DFT results

Compound & Symmetry & Case & Theory & Remark & Defect formation enthalpy ΔH_f [eV] \\
\hline
TiSnS3Se & - & V_S (q = 0) (site 4 of 6) in a sheet, 36-atom simulation cell, with respect to the elemental phases & LDA & doubtful: it includes the strain energy of another functional's geometry & 1.8 \\
Zr3Pd3NiAs4 & Pm & V_Pd (q = 0) (next to 4 As), 33-atom simulation cell, with respect to the elemental phases & HSE06 & doubtful: it includes the strain energy of another functional's geometry & 1.3 \\
Ir2Ni4In2C & P4/mmm & V_C (q = 0), 36-atom simulation cell, with respect to the elemental phases & HSE06 & doubtful: it includes the strain energy of another functional's geometry & 1.2 \\
Pt2Cu3 & P42/m & V_Pt (q = 0), 40-atom host supercell, Cu-rich regime & HSE06 & doubtful: it includes the strain energy of another functional's geometry & 0.8 \\
Si6Ge5Sn & Pm & Li_i (q = 0), 24-atom simulation cell, with respect to the elemental phases & r²SCAN & - & 0.3 \\
ScRu2Ge2 & I4/mmm & Ge_i (q = 0), 25-atom simulation cell, with respect to the elemental phases & GGA-PBEsol & - & 1.7 \\
InGa6AsSb6 & P1 & As_i (q = 0), 42-atom simulation cell, with respect to the elemental phases & PET-OMat-S (machine-learned potential) & - & 1.6 \\
Ta2Ti3C5 & R-3m & neutral Ti vacancy (site 2 of 2), 40-atom cell, from the pure elements & r²SCAN & - & 7.7 \\
CaLaN4 & C2 & N_i (q = 0), 24-atom simulation cell, with respect to the elemental phases & GGA-PBEsol & - & 1.7 \\
CaLaY2Ru & P4/mmm & V_La (q = 0), 30-atom simulation cell, with respect to the elemental phases & PET-OMAD-S (machine-learned potential) & - & 1.9 \\
Mg3Sc4Ru & P4/mmm & Ar_i (q = 0), 32-atom simulation cell, with respect to the elemental phases & r2SCAN+SOC & doubtful: it includes the strain energy of another functional's geometry & 5.2 \\
Y8PSe4S3 & R-3m & P_Se (q = 0) (site 1 of 2), 32-atom simulation cell, with respect to the elemental phases & HSE06 & doubtful: it includes the strain energy of another functional's geometry & 0.2 \\
perovskite LiNiH3 & - & B_i (q = 0), 40-atom simulation cell, with respect to the elemental phases & PET-OMat-S (machine-learned potential) & - & 2.7 \\
IrIn8O8 & I4/mmm & V_O (q = 0), 34-atom simulation cell, with respect to the elemental phases & r²SCAN & - & 2.5 \\
HfTa2Si2 & P4/mbm & V_Hf (q = 0), 30-atom simulation cell, with respect to the elemental phases & SCAN+rVV10 & doubtful: it includes the strain energy of another functional's geometry & 3.8 \\
Na2AgSbBr6 & R3 & V_Br (q = 0) (site 2 of 2), 30-atom simulation cell, with respect to the elemental phases & AM05 & doubtful: it includes the strain energy of another functional's geometry & 2.6 \\
Ta15Ru & Pm-3m & V_Ta (q = 0) (site 2 of 4), 32-atom host supercell, Ru-rich regime & HSE06 & doubtful: it includes the strain energy of another functional's geometry & 2.2 \\
FePd9Sn2 & P4/mmm & neutral Pd vacancy (site 3 of 4), 24-atom cell, from the pure elements & r²SCAN & doubtful: it includes the strain energy of another functional's geometry & 1.0 \\
Mg3Y3CuGe2 & P-62m & neutral H interstitial, 27-atom cell, from the pure elements & HSE06 & doubtful: it includes the strain energy of another functional's geometry & -0.2 \\
Rb4PbBr6 & R-3c & V_Rb (q = 0) (6-fold site), 44-atom simulation cell, with respect to the elemental phases & HSE06 & doubtful: it includes the strain energy of another functional's geometry & 4.4 \\
Zr6NO & R-3 & V_O (q = 0), 32-atom simulation cell, with respect to the elemental phases & GGA-PBEsol & - & 6.0 \\
Sc6AsP2Sb3 & C2/m & neutral Sb vacancy (site 1 of 2), 36-atom cell, from the pure elements & MACE-MPA-0 (machine-learned potential) & - & 1.8 \\
ordered Hf0.5Zr0.5SnS4 & I-4m2 & V_Sn (q = 0) (site 1 of 2), 24-atom simulation cell, with respect to the elemental phases & PET-OMat-S+D3(BJ) (machine-learned potential) & - & 3.5 \\
La2Ni3AuAs4 & P-4m2 & neutral Ni-on-Au antisite, 40-atom cell, from the pure elements & MACE-MPA-0 (machine-learned potential) & - & -0.7 \\